First-principles data

reaction Al(CH3)(Cp)* → Al(Cp)* + CH3* on Al-terminated Ni2Al3(10-11) | harmonic transition-state theory on r2SCAN+rVV10//rev-vdW-DF2 (remark: the same calculation in rev-vdW-DF2 missed its lab check on barriers; the barrier may be too low, as DFT didn't follow the whole path) | lg(k_fwd/s⁻¹) at 200 °C 9.0 | lg(k_fwd/s⁻¹) at 300 °C 10.0 | lg(k_fwd/s⁻¹) at 400 °C 10.6 | 300 °C reverse rate constant per site at unit coverages, log10(k/s⁻¹) 5.5
Zn-doped polar orthorhombic ZrO2 (Pca2₁) with Zn on 3.12% of cation sites and charge-compensating vacancies on 1.56% of O sites, clamped to the polar phase's (001) plane at -2% biaxial strain, in its own lowest orientation, one quasi-random Zr31ZnO63 cell | r2SCAN+rVV10 | Zn effective coordination number 4.8 | average bond length of Zn 2.078 Å | Zr effective coordination number 6.6 | average bond length of Zr 2.140 Å | O effective coordination number 3.4 | average bond length of O 2.138 Å
C on Si's site with added F near the interface of nitrided SiO2 on the polar faces of 4H-SiC, 0.7 Å into the 4H-SiC from interface 1, the Si face, (0001), of 4H-SiC against nitrided SiO2 | hybrid DFT (HSE06) (remark: one site in one model) | net spin magnetic moment in charge state 0 1 μB | maximum Hirshfeld spin moment on a single atom (C), charge state 0 0.62 μB
RuSi (space group Pm-3m), under a constant hydrostatic pressure of 4 GPa, in tension along [111], other stresses relaxed, stress and strain counted from the hydrostatic state | DFT (r2SCAN) (remark: past the first instability in r2SCAN) | relative change in volume ΔV/V0 under 10% tensile strain 3.8 % | relative change in volume ΔV/V0 under 12.5% tensile strain 4.9 % | relative change in volume ΔV/V0 under 15% tensile strain 5.9 % | relative change in volume ΔV/V0 under 17.5% tensile strain 6.9 % | relative change in volume ΔV/V0 under 20% tensile strain 7.9 % | relative change in volume ΔV/V0 under 22.5% tensile strain 8.9 %
hydroxylated monoclinic HfO2(-111), with 2.3 terminal OH and 2.3 bridging OH per nm², surface Hf atom (bonded to 6 O, and to Cl of the adsorbate; 1.9 Å below the adsorbate-free surface's top heavy atom; one of 2 alike) beside reacted PCl3 (split into Cl2P (on Hf and O) and Cl (on Hf)), coverage 0.76 per nm² | HSE06 ΔSCF on r2SCAN+rVV10 geometries (remark: its lab check passed, but had no case like this; its calibration, in a metal, may not carry over; other products may be lower; less sure for a transition metal in a compound) | Hf 4f7/2 core ionization energy (relative to the vacuum level of the surface with no adsorbate, calibrated using one experimental peak) 21.33 eV
Ruddlesden-Popper Sr5Ti4O13 with Sr-site Ba substitution (x = 1/2 per formula unit), stress-free, space group Amm2 | DD-PBE0 on r2SCAN+rVV10 geometries (remark: not checked against measurements; its symmetry isn't settled) | calculated bandgap energy 3.29 eV
In-Ga-O in the amorphous phase (In:Ga at. ratio 1:5), O atom (neighbours Ga at 1.85 Å (which has 4 O), Ga at 1.91 Å (5 O), Ga at 1.97 Å (4 O)), defect-free, quenched sample 2, 1 eV broadening, energy scale calibrated to ZnO's measured peak | r2SCAN with half a core hole (remark: such values missed their lab check; a learned potential made the glass) | rising-edge energy at 0.25 Mb in the O K-edge absorption spectrum 532.79 eV | O K-edge absorption centroid position in the 528–548 eV window 539.05 eV | O K-edge XAS peak position (1st of 3 peaks) 535.6 eV | energy of the 2nd of 3 maxima in the oxygen K-edge X-ray absorption spectrum 544.4 eV | O K-edge photoabsorption peak location (no. 3 of 3) 547.2 eV
CH3CH* dissociating to CH2CH* + H* on Al/Cu-terminated θ-CuAl2(101) | rev-vdW-DF2 (remark: not checked against measurements) | ΔE_rxn (species adsorbed separately) 0.05 eV
originally adsorbate-free Ge(100) with buckled dimer rows in p(2×2) order, with 6.3 I nm⁻² added by adsorption, 1.28 nm² cell | r2SCAN+rVV10 | mean QTAIM (Bader) atomic charge of added I bonded to 1 Ge -0.28 e | d_I-Ge (avg.), added I bound to 1 Ge 2.521 Å
shorted capacitor of wurtzite Al0.67Sc0.33N (0001) on Pt(111) and under Nb-ended NbN(111), 8 cation planes thick, ordered alloy with zigzag chains of the rarer cation, fcc Pt and rock-salt NbN strained to fit the film, abrupt single-domain model, polarized away from the top interface | r2SCAN+rVV10 (remark: not checked against measurements; the top electrode is strained by up to 5.0%) | out-of-plane polarization at the film center normalized to the bulk value 105 %
intermediate of the gas-phase ligand exchange Hf(N(CH3)2)3Cp + BH3 → HfH(N(CH3)2)2Cp + BH2N(CH3)2, singlet, with both the old and the new bonds | ωB97M-V//ωB97X-D3(BJ) (remark: not checked against measurements) | enthalpy at 298 K with respect to the infinitely separated reactants -193.3 kJ/mol
amorphous SiO2 with 4.1 OH per nm², etch step (*O)3SiF + HF(g) + MeOH(g) → (*O)2SiF2 + *OH + CH3OH(g) (HF breaking the Si-O back bond, with MeOH as the proton's relay), at the Si that starts bonded to F at 1.58, O at 1.60, O at 1.61 and O at 1.63 Å, whose 1.63 Å bond breaks, 1.45 nm² cell | HSE06-D3(BJ)//r2SCAN+rVV10 (remark: one patch of a glass that a learned potential made; one site of one small amorphous model; the reference surface relaxed to a lower form; the surface is metastable, as it has a lower form) | calculated energy gap Eg of the thin slab with its surface states prior to the reaction 7.35 eV | E_HOMO − E_vac of the slab before reaction -9.27 eV | slab conduction band minimum (CBM) including surface states, relative to vacuum, before reaction -1.92 eV | calculated thin-slab band gap including surface states after the reaction step and removal of any gaseous product 7.46 eV | position of the slab's highest occupied electronic level after the step and loss of any gaseous product (vacuum level set to zero) -9.34 eV | position of the slab's lowest empty electronic level after the step and loss of any gaseous product (vacuum level set to zero) -1.88 eV
gas-phase oxidative addition RhCp + HF → RhHCpF | ωB97M-V//ωB97X-D3(BJ) | κ_Eck at 100 °C for the highest TS along the path on the singlet PES 1.8 | κ_Eck at 200 °C for the highest TS along the path on the singlet PES 1.5 | κ_Eck at 300 °C for the highest TS along the path on the singlet PES 1.3 | κ_Eck at 400 °C for the highest TS along the path on the singlet PES 1.2
θ-TaN(0001), with a full layer of NH in the places of the next N, O atom (in ClMoO2; bonded to Mo; accepting 2 H bonds from N; one of 2 alike) of the adsorbed product of the step N-H* + MoO2Cl2 → N-MoO2Cl* + HCl, coverage 1.12 per nm² | RPBE ΔSCF on r2SCAN+rVV10 geometries (remark: not checked against measurements; an idealized termination; the program warned about the relaxation's electronic state; the slab is probably too thin, so it may be 0.4 eV off; the product may have lower forms) | O 1s binding energy shift relative to O bonded to Mo in gas-phase MoO2Cl2 (work function of the adsorbate-free surface added) -5.64 eV
a-InGaZnO (In:Ga:Zn = 1:4:1), O atom (bonded to 2 Ga and 1 Zn; 3.50 Å from the defect) at interstitial H (charge +1; as a hydroxyl; nearest metals Ga at 2.4 Å, Ga at 2.6 Å, In at 2.6 Å, Zn at 2.8 Å and In at 3.3 Å) | DFT (r2SCAN) (remark: not checked against measurements; a learned potential made the glass; includes a lasting rearrangement of the glass; without the cell's charged background, about 0.2 eV higher per unit of positive charge; with the core hole its sign may differ) | O 1s binding energy shift without final-state effects, relative to the O average in the defect-free film 0.00 eV | defect-induced initial-state shift in the O 1s binding energy of the same atom 0.30 eV
single Co atom adsorbed on clean NiAl(110) | r2SCAN+rVV10 | closest Ni separation at the diffusion saddle point (lowest-barrier hop) 2.22 Å | height above the topmost atom of the clean surface at the saddle point of the lowest-barrier hop 1.69 Å | QTAIM (Bader) charge at the saddle point of the lowest-barrier hop -0.24 e | unsigned Hirshfeld spin moment of the adatom in the transition state for the easiest hop 2.03 μB
a Ga vacancy near the interface of SiO2 on GaN(1-100), 6.3 Å into the GaN from interface 1, at a site bonded to 4 N | HISS (remark: one site in one model; a broken-symmetry spin state; the same calculation in HSE06 missed its lab check) | effective correlation energy U_eff at charge state 0 0.30 eV
a-InGaZnO (In:Ga:Zn = 1:3:2), O atom (bonded to 2 Ga and 1 Zn; 2.87 Å from the defect) at an O vacancy holding one H (charge -1; as H on metal; the missing O was bonded to 2 Ga and 2 Zn; nearest metals Ga at 1.8 Å, Zn at 2.2 Å, Ga at 2.4 Å, Zn at 3.3 Å and Ga at 3.6 Å) | DFT (r2SCAN) (remark: not checked against measurements; a learned potential made the glass; metals trap two of the electrons, and in HSE06 such forms are almost never as stable as charge +1; without the cell's charged background, about 0.2 eV higher per unit of positive charge; with the core hole its sign may differ) | O 1s binding energy shift without final-state effects, relative to the O average in the defect-free film 0.09 eV | defect-induced initial-state shift in the O 1s binding energy of the same atom -0.08 eV
one Cl atom on free-standing monolayer 1H-MoS2 with a double S vacancy spanning both faces at minimum separation | transition-state theory on HSE06-D3(BJ) on r2SCAN+rVV10 geometries (remark: not checked against measurements; bonds of the sheet break open; rough, by a factor of ten or more; no tunnelling) | log10 k (k in s⁻¹) for crossing the sheet's penetration barrier at 25 °C, starting from the landing site -37.7 | log10 k (k in s⁻¹) for crossing the sheet's penetration barrier at 400 °C, starting from the landing site -9.7
W_2 on TiN(111):NH, with NH in all sites of the next N layer | r2SCAN+rVV10 (remark: an idealized termination; this method missed its lab check; reactions weren't searched for, so a lower one may exist) | energy difference E(surface bonds broken) − E(lowest intact form) -3.20 eV
H-covered GaP(001)-2×2, neutral Te atom on P's site, one H on each dimer, 1.18 nm² cell | HSE06-D3(BJ)//r2SCAN+rVV10 (remark: r2SCAN+rVV10 missed its lab check; its electronic state is in doubt; the dopant has lost some of that site's bonds) | segregation energy from the ninth atomic layer to the top atomic layer (a threefold site next to one anion) (negative if favourable) -1.63 eV
Si on Hf's site near the interface of monoclinic HfO2(001) on amorphous SiO2, 5.8 Å into the monoclinic HfO2 from interface 1, at a site bonded to 7 O | hybrid DFT (HSE06) (remark: one site in one model) | net spin magnetic moment in charge state -2 0.00 μB | shortest bond length of the Si atom, to O, charge state -2 1.765 Å | net atomic charge on the Si atom from IAO population analysis, charge state -2 0.78 e
ordered Hf0.5Zr0.5O2 (space group Pc), F_O–Al_Hf pair, polar orthorhombic phase, Hf and Zr in alternate (001) planes, charge -1, spin 1/2, on the O site with 2 Hf and 1 Zr at a mean 2.11 Å, about C1 symmetry, nucleus: Zr with 7 O at 2.07 to 2.26 Å, 3.52 Å from the atom with the most spin | DD-PBE0 on HSE06 geometries (remark: not checked against measurements) | CQ(⁹¹Zr) -29.5 MHz
4H-SiC, Cl_C–C_Si pair, 4H polytype, charge 0, spin 1/2, on the hexagonal site of C and the quasi-cubic site of Si, about Cs symmetry, nucleus: C with 4 Si at 1.83 to 1.91 Å, 1.83 Å from the atom with the most spin, mean of 2 alike | PBEsol on HSE06 geometries | ¹³C isotropic hyperfine parameter a_iso 21.7 MHz | axial component b of the carbon-13 hyperfine tensor (A∥ = a + 2b) 1.91 MHz | site spin magnetisation (Voronoi-cell integration) 0.031 electrons
amorphous In2O3, O atom (bonded to 3 In; to 4 In without the defect; 3.25 Å from the defect) at interstitial H (charge +1; as a hydroxyl; nearest metals In at 2.5 Å, In at 2.6 Å, In at 2.7 Å, In at 2.8 Å and In at 3.0 Å) | HSE06 on r2SCAN geometries (remark: such values missed their lab check; a learned potential made the glass) | C_Q (e²qQ/h) of ¹⁷O 2.88 MHz
W–N bond cleavage in WO2(OH)-NHWO2OH (a cluster model of an oxidized tungsten nitride surface) by HF in aqueous solution, 3 further explicit waters, etchant at 1 mol/L, a path on which the metal first binds the new group | ωB97M-V/SMD//B3LYP-D4 (remark: this method missed its lab check; the metal has fewer neighbors than in many solids, so may react far more easily than its film; the metal may hold too few waters; ωB97M-V's barriers on metals are below measured ones; forms with a further bridge, which can be much lower, were left out) | gas-phase electronic contribution to the activation free energy at 25 °C 44.0 kJ/mol | continuum solvation component of the Gibbs free energy barrier at 25 °C -26.2 kJ/mol | vibrational zero-point term in the activation Gibbs energy at T = 25 °C -7.2 kJ/mol | thermal enthalpy term in the activation free energy at 25 °C 2.0 kJ/mol | entropic barrier −TΔS‡ at 25 °C -4.6 kJ/mol
Ga-Zn-O in the amorphous phase (Ga:Zn at. ratio 2:1), O atom (bonded to 2 Ga and 1 Zn; 3.73 Å from the defect) at an O vacancy (charge +2; the missing O was bonded to 3 Ga; nearest metals Ga at 2.5 Å, Ga at 3.3 Å, Zn at 3.3 Å, Zn at 3.4 Å and Ga at 3.5 Å) | DFT (r2SCAN) (remark: such values missed their lab check; a learned potential made the glass; includes a lasting rearrangement of the glass) | C_Q (e²qQ/h) of ¹⁷O 6.09 MHz | electric field gradient asymmetry parameter 0.41
SiO2 on pseudomorphic Si0.75Ge0.25(110) with the in-plane lattice constant of Si, Si dangling bond (backed by three Si, a centre of the Pb family) near the interface, 0.9 Å into the Si0.75Ge0.25 from interface 1, total charge 0, reaction: Si• + NH3 → Si-NH2 + H | DFT (r2SCAN) (remark: one path at one site in one model; the bonds that change differ from those named; the released atom ends up bonded, not free; the products have a lower arrangement; not checked against measurements) | ΔEFS vs. DB⁰ + NH3(g) 0.52 eV
Ru(10-10) with 6.5×10¹⁴ cm⁻² Cl adsorbed on the terrace, etch step *RuO2Cl + *Cl → RuO2Cl2(g) (the Ru is an adatom, and takes Cl from the terrace), 0.92 nm² cell | RPBE//r2SCAN+rVV10 (remark: not checked against measurements; a higher saddle may lie on the way; its electronic state is in doubt; r2SCAN+rVV10's magnetism here may be an artefact; the product is barely a minimum; the saddle may be that of another motion) | reverse barrier height referenced to the adsorbed products -0.04 eV
NiSi2 (space group Fm-3m), fluorite-type structure, in tension along [110], other stresses relaxed | DFT (r2SCAN) (remark: past the first instability in r2SCAN) | Ni-Si bond length (most elongated bond of this type) under a tensile strain of 17.5% 2.535 Å | Ni-Si bond length (most elongated bond of this type) under a tensile strain of 20% 2.575 Å | Ni-Si bond length (most elongated bond of this type) under a tensile strain of 22.5% 2.613 Å | Ni-Si bond length (most elongated bond of this type) under a tensile strain of 25% 2.652 Å | Ni-Si bond length (most elongated bond of this type) under a tensile strain of 27.5% 2.689 Å
wurtzite GaN (space group P63mc), interstitial Fe, net spin 5 μB at charge +3 and 4 μB at charge +2 | DFT (r2SCAN) (remark: one charge would lose its carrier to a band) | mass-weighted atomic displacement between the relaxed +3 and +2 charge states 2.39 amu^½ Å | maximum ionic displacement between the +3 and +2 charge states 0.24 Å
HfSiO4 on (001) silicon, O atom (bonded to 1 Si at 1.69 Å and 2 Hf at 2.13 to 2.19 Å; 5.4 Å from the defect's centre; 3.1 Å into the amorphous HfSiO4 from the interface) at an O vacancy (charge 0; 2.8 Å into the amorphous HfSiO4 from the interface) in a stack | HSE06 ΔSCF (remark: atoms' shifts narrowly missed their lab check; one small model of the interface; includes a wider rearrangement of the stack; atoms move off their sites) | XPS binding-energy shift of O 1s from the same atom's defect-free value 1.13 eV